First-principles data

r2SCAN+rVV10 on rev-vdW-DF2 geometries run on bare SnO2(110) in the rutile structure, ordered monolayer of the carboxylic acid C12H22O2 (R-COOH → RCOO* + H*, R = undec-10-enyl, H* on a surface anion) (remark: this kind of calculation missed its lab check; sensitive to the slab's thickness; at one density or more, not every molecule is bonded to the surface; at one density or more, protons moved, so the layer isn't quite the equation's product) finished: molecular areal density of lowest energy per molecule (candidates 2.33, 3.11 and 4.66) = 2.33 molecules/nm²
optB88-vdW on rev-vdW-DF2 geometries run on clean copper (100) surface, ordered monolayer of the sulfonic acid C10H5F17O3S (R-SO3H → RSO3* + ½ H2, R = 1H,1H,2H,2H-perfluorodecyl) (remark: this kind of calculation missed its lab check) finished: molecular areal density of lowest energy per molecule (candidates 2.25, 2.63 and 3.16) = 2.63 molecules/nm²
BEEF-vdW on rev-vdW-DF2 geometries run on clean tantalum (110) surface, ordered monolayer of the alcohol C8H18O (R-OH → RO* + ½ H2, R = octyl) (remark: this kind of calculation missed its lab check) finished: molecular areal density of lowest energy per molecule (candidates 3.72, 4.35 and 5.21) = 4.35 molecules/nm²
BEEF-vdW on rev-vdW-DF2 geometries run on clean TiC(100) surface, ordered monolayer of the phosphonic acid C8H19O3P (R-PO(OH)2 → RPO3H* + ½ H2, R = octyl) (remark: this kind of calculation missed its lab check) finished: molecular areal density of lowest energy per molecule (candidates 3.06, 3.57 and 4.29) = 3.57 molecules/nm²